Compound; Space group; Case; Theory; Remark; Result
Ga3In3P8Y2; P3m1, #156; -; r2SCAN; -; electron effective mass m* 0.19 m0
Pb2FeO2F2; I4/mmm; -; HSE06; -; formation energy from the elements -1.64 eV atom⁻¹
Ti6Ga2C; Fm-3m; -; r2SCAN; -; calculated bandgap energy 0.00 eV
Hf2RhAu3; P4mm; +0.5% uniaxial strain along [110]; PBEsol; -; "electronic density of states near the Fermi level (within about 0.2 eV) 0.446 states/eV per atom; E_strain 0.350 meV per atom; uniaxial stress (+ tensile, − compressive) 1.335 GPa"
L10 AuCu; -; -2.4% uniaxial strain along [001], other dimensions held; N12; -; lowest Γ-point phonon frequency excluding acoustic modes (imaginary reported as negative) 171.1 cm-1
AgVZn2; P4/mmm, #123; -; HSE06; -; calculated bandgap energy 0.00 eV
AgCd2InSe4; I-42m; -; optB88-vdW; -; volume 29.8 A^3/atom
Cd4PbSeTe4; I4/mmm, #139; -; PBEsol; without LO-TO splitting; highest phonon wavenumber at q = 0 (without LO–TO splitting) 128 cm-1
InN; F-43m; +1.2% uniaxial strain along [111]; MS0; -; "E_strain 1.068 meV per atom; uniaxial stress (+ tensile, − compressive) 2.115 GPa"
Ca4O5Zn; I4, #79; +1.8% shear strain between [001] and [110]; rigid-ion Morse (force field); without LO-TO splitting; highest phonon wavenumber at q = 0 (without LO–TO splitting) 564 cm-1
MoSi6TiW; Fmm2, #42; -; TM; -; volume 13.4 A^3/atom
OSe3Te; P1, #1; +2% biaxial strain in the (010) plane; HSE06; -; volume 30.1 A^3/atom
SrMgAuAg; R3m; -; PBEsol; -; "electronic density of states near the Fermi level (within about 0.2 eV) 0.462 states/eV per atom; mean Fermi speed 7.122 10⁵ m/s; arithmetic mean of the Voigt and Reuss shear moduli 21.69 GPa; Young's modulus (Voigt–Reuss–Hill average) 55.79 GPa; c11 92.65 GPa; c12 41.08 GPa"
GaS4Zr2; P2/m, #10; -; optB86b-vdW; -; calculated bandgap energy 0.00 eV
AsCdGe2MgP3; P1, #1; -; PBEsol; -; "harmonic mean of the directional hole effective masses 0.204 m0; arithmetic mean of the Voigt and Reuss shear moduli 31.64 GPa; Young's modulus (Voigt–Reuss–Hill average) 82.11 GPa; max. Γ phonon freq. (computed cell) 374.8 cm-1; mixing enthalpy with respect to C2 Cd2Ge2P3As and C2 Mg2Ge2P3As -1.546 meV per atom; νH 0.298"
O6PbPtW; P312, #149; -; r2SCAN; -; harmonic mean of the directional hole effective masses 0.656 m0